{"formula": "GeZrSi2O8", "sg": "I-4", "xc": "DFT (PBEsol)", "conduction-band effective mass [m0]": 0.40}
{"formula": "GeSi2N4", "sg": "Cc", "case": "-1% uniaxial strain along [001]", "xc": "PBE+D3(BJ)", "conduction-band effective mass [m0]": 0.50}
{"formula": "SnGe3Se2S2", "sg": "Pm", "case": "+3% biaxial strain in the (001) plane", "xc": "DFT (PBEsol)", "conduction-band effective mass [m0]": 0.28}
{"formula": "PbZrBa2O6", "sg": "P4/mmm", "case": "-3% biaxial strain in the (001) plane", "xc": "DFT (PBEsol)", "remark": "doubtful: the gap is so narrow that the bands may be inverted", "conduction-band effective mass [m0]": 0.17}